DFT results

## unsupported (110) nanosheet comprising 8 cationic layers of m-Hf0.5Zr0.5O2 (P21/c), Hf and Zr in alternate planes, with 1 × (O replaced by NH) on each face per 38 Å² cell
one-shot HSE06 on r2SCAN+rVV10 orbitals and geometries results
remark: not checked against measurements; sensitive to the arrangement of H
Δ(E_vac − E_VBM) relative to the bare film (bulk VBM, mean of the two faces): -0.27 eV

## unsupported (100) nanosheet comprising 6 cationic layers of m-HfO2 (P21/c), with 2 NH3 taken up on each face per 27 Å² cell
one-shot HSE06 on r2SCAN+rVV10 orbitals and geometries results
remark: not checked against measurements; sensitive to the arrangement of H
Δ(E_vac − E_VBM) relative to the bare film (bulk VBM, mean of the two faces): -3.49 eV

## isolated slab with 5 metal-atom layers built from bulk non-polar Pbcn ZrO2 in the (111) orientation, indexed on a 5.0 × 5.6 × 5.2 Å cell, with 4 H2O taken up on each face per 48 Å² cell
one-shot HSE06 on r2SCAN+rVV10 orbitals and geometries results
remark: not checked against measurements; the Pbcn crystal isn't quite a minimum; some molecules are loosely bound and turn easily; sensitive to the arrangement of H
Δ(E_vac − E_VBM) relative to the bare film (bulk VBM, mean of the two faces): -0.34 eV

## a free-standing (100) film of 6 cation layers cut from rutile (P42/mnm) TiO2, 2×2 cell, with 3 HF taken up on each face per 54 Å² cell
one-shot HSE06 on r2SCAN+rVV10 orbitals and geometries results
remark: not checked against measurements; sensitive to the arrangement of H
Δ(E_vac − E_VBM) relative to the bare film (bulk VBM, mean of the two faces): -0.06 eV